DFT results

Calculations on Na5K3Cl8 (No. 166) with r²SCAN with spin–orbit coupling yield a r²SCAN bandgap including SOC of 5.79 eV.
Calculations on ScKGe2Br8 (No. 2) with r²SCAN+rVV10 shifted to the HSE06 gap yield a direct absorption onset at α = 1 μm⁻¹ of 3.73 eV, a computed blueshift of the absorption onset from the bandgap of 0.13 eV, a direct absorption onset at α = 10 μm⁻¹ of 3.81 eV, a direct optical absorption coefficient α at λ = 589 nm of 0.00 per μm and a photovoltaic efficiency limit of a 0.5 μm film from direct optical transitions of 0.4 %.